{"compound": "bare alpha-quartz SiO2 (0001) with bridging-oxygen (siloxane) termination", "system": "reaction MeOH → OMe* + H* (dissociative adsorption), periodic cell with a 1.44 nm² cross section", "method": "HSE06-D3(BJ)//r²SCAN+rVV10 with a CCSD(T) cluster correction", "remark": "r2SCAN+rVV10 missed its lab check on barriers; a higher saddle may lie on the way; may be largely strain; the saddle covers only part of the step; the saddle may be that of another motion", "activation energy Ea measured from the adsorbed state [eV]": 1.84, "energy of the activated complex with the isolated reactants taken as zero [eV]": 1.59}
{"compound": "(111) surface of silicon with one Cl atop every top-layer Si atom", "system": "etch step (*Si)3SiCl + HCl(g) → (*Si)2SiCl2 + *SiH (HCl breaking the Si-Si back bond), lateral cell area of 1.15 nm²", "method": "rev-vdW-DF2//r²SCAN+rVV10", "remark": "r2SCAN+rVV10 missed its lab check on barriers; other bonds change too", "Ea from the adsorbed state [eV]": 2.78, "relative energy of the transition state, with the separated reactants as zero [eV]": 2.64, "activation barrier in the reverse direction [eV]": 1.53, "effective barrier, defined as the largest rise from any state to a later state [eV]": 2.78}
{"compound": "clean Si(001)-(2×1) with one Ge atom in the nearest equivalent top-layer site not bonded to the reaction site", "system": "reaction PH3(g) → PH2* + H* (dissociative adsorption) at the two atoms of one dimer (bare Si and bare Si), 2.36 nm² slab cell", "method": "rev-vdW-DF2//r²SCAN+rVV10", "remark": "r2SCAN+rVV10 missed its lab check on barriers; the adsorbed state is at another site", "Ea from the adsorbed state [eV]": 0.77}